Calculated properties

| formula | symmetry | theory | energy of formation [eV/atom] |
|---|---|---|---|
| MgBe5S2Te4 | P3m1 | DFT (PBEsol) | -0.52 |